Calculated properties

Q: What does r²SCAN molecular dynamics give for the recoil ejection of CuH from the surface of initially clean Cu(111) surface with H at a coverage of 9.1 × 10¹⁴ cm⁻² (kick along the outward normal to the group CuH as a whole with ligands that it shared with its neighbours, which has 9 Cu-Cu, 1 Cu-H and 2 H-Cu bonds to the surface and whose Cu lies 0.93 Å below the highest atom, 0.66 nm² cell at 0 K, one trajectory after a recoil of 5.359 eV, the departing fragment being the kicked atoms with any ligands that hung on them, less any that have broken away)?
A: The Δz(t = 13.99 fs) of the outgoing fragment is 0.55 Å, the Δz(t = 27.11 fs) of the outgoing fragment is 1.04 Å, the Δz(t = 40.23 fs) of the outgoing fragment is 1.51 Å, the Δz(t = 55.63 fs) of the outgoing fragment is 2.01 Å, the Δz(t = 75.43 fs) of the outgoing fragment is 2.53 Å and the Δz(t = 99.63 fs) of the outgoing fragment is 3.02 Å.